Calculated properties

crystal & space group & method & avg. NN distance at the Co site (10 neighbors) [Å] \\
\hline
monoclinic PdCo$_{3}$Ge$_{4}$ & Pm & DFT (PBEsol) & 2.572 \\